Calculated properties

intermetallic LaScNi10 (space group Pmmm, no. 47), neutral Ni vacancy (V(Ni)) (site 1 of 5), 24-site supercell, all Δμ = 0 relative to the elemental phases by r²SCAN+rVV10 (remark: doubtful: it includes the strain energy of another functional's geometry) => formation energy E_f 1.84 eV
ordered GeS0.5Te0.5 (space group R3m, no. 160), neutral Te-on-Ge antisite (Te(Ge)) (6-fold site), 28-site supercell, all Δμ = 0 relative to the elemental phases by PBEsol (remark: doubtful) => formation energy E_f 1.37 eV
ordered Hf0.5Zr0.5V2 (space group F-43m, no. 216), neutral vanadium-on-Zr antisite, 24-site supercell, all Δμ = 0 relative to the elemental phases by r2SCAN => formation energy E_f 0.18 eV
Nb2PtSi2 (niobium platinum silicide) (space group C2/m, no. 12), neutral Pt vacancy (V(Pt)), 30-site supercell, all Δμ = 0 relative to the elemental phases by r2SCAN => formation energy E_f 1.75 eV
intermetallic Pd2CuIn (space group P4/mmm, no. 123), neutral Cu-on-Pd antisite (Cu(Pd)), 32-site supercell, all Δμ = 0 relative to the elemental phases by r²SCAN+SOC => formation energy E_f 0.98 eV
ordered Ta0.5Nb0.5Mo2P3 (space group P-6m2, no. 187), neutral Mo-on-Nb antisite (Mo(Nb)), 48-site supercell, all Δμ = 0 relative to the elemental phases by SOGGA (remark: doubtful: it includes the strain energy of another functional's geometry) => formation energy E_f 0.72 eV
intermetallic MgLa14Bi (space group P4/mmm, no. 123), neutral La vacancy (V(La)) (site 5 of 5), 32-site supercell, all Δμ = 0 relative to the elemental phases by MACE-MPA-0 (machine-learned potential) => formation energy E_f 1.23 eV
PtAg15 (space group P-6m2), neutral Ag vacancy (site 4 of 5), 32-atom cell, Pt-rich by r2SCAN (remark: doubtful: it includes the strain energy of another functional's geometry) => formation energy E_f 0.60 eV
Y5Pt2Ag (space group I4/mcm), neutral Pt vacancy, 32-atom cell, from the pure elements by PBEsol (remark: doubtful: it relaxed to a cell whose proportions differ from the given one's by over 8%) => formation energy E_f 3.32 eV
ordered Ta0.5Nb0.5W3 (space group Cmmm, no. 65), neutral Nb-on-Ta antisite (Nb(Ta)), 32-site supercell, all Δμ = 0 relative to the elemental phases by PBEsol => formation energy E_f 0.11 eV
Ba3Sc2BiO9 (barium scandium bismuth oxide) (space group P-3m1, no. 164), neutral Ba vacancy (V(Ba)) (site 2 of 2), 30-site supercell, all Δμ = 0 relative to the elemental phases by optB88-vdW (remark: doubtful: it includes the strain energy of another functional's geometry) => formation energy E_f 10.04 eV
MgZn2Te3 (magnesium zinc telluride) (space group Cmc21, no. 36), neutral Mg-on-Zn antisite (Mg(Zn)) (site 1 of 2), 24-site supercell, all Δμ = 0 relative to the elemental phases by r2SCAN => formation energy E_f -0.94 eV